the gas-phase ion-pair formation e⁻ + BuPO3H2 → CH3CH2CH2CH2P(O)OH⁺ + OH⁻ + e⁻, parent molecule: butylphosphonic acid / ωB97M-V//ωB97X-D3(BJ) (remark: not checked against measurements) / thermodynamic threshold (T = 0 K): 10.43 eV
the gas-phase dissociative ionization e⁻ + AlH2(nBu) → AlH(nBu) + H⁺ + 2 e⁻ / PBE0-D3(BJ)//ωB97X-D3(BJ) (remark: not checked against measurements) / thermodynamic threshold (T = 0 K): 17.04 eV
TaF⁻ + OH channel of dissociative attachment to TaF(OH) in the gas phase / ωB97M-V//ωB97X-D3(BJ) (remark: not checked against measurements; a ground state's spin is unsure) / thermodynamic threshold (T = 0 K): 4.75 eV
gas-phase dissociative ionization e⁻ + RuCpH(CO)2 → RuH(CO)2⁺ + Cp + 2 e⁻ / PBE0-D3(BJ)//ωB97X-D3(BJ) (remark: not checked against measurements) / thermodynamic threshold (T = 0 K): 11.92 eV
the gas-phase dissociative ionization e⁻ + CH3CO → CMe + O⁺ + 2 e⁻, parent molecule: acetyl radical / PBE0-D3(BJ)//ωB97X-D3(BJ) (remark: not checked against measurements) / thermodynamic threshold (T = 0 K): 21.68 eV
gas-phase dissociative electron attachment e⁻ + BCl(OtBu) → BCl⁻ + OtBu / ωB97M-V//ωB97X-D3(BJ) (remark: not checked against measurements) / thermodynamic threshold (T = 0 K): 4.24 eV
the gas-phase dissociative ionization e⁻ + VO(OH)3 → VO(OH)2⁺ + OH + 2 e⁻ / B2GP-PLYP-D3(BJ)//ωB97X-D3(BJ) (remark: not checked against measurements) / thermodynamic threshold (T = 0 K): 12.65 eV
the gas-phase ion-pair formation e⁻ + WO(NMe2) → WO⁺ + NMe2⁻ + e⁻ / ωB97M-V//ωB97X-D3(BJ) (remark: not checked against measurements) / thermodynamic threshold (T = 0 K): 11.03 eV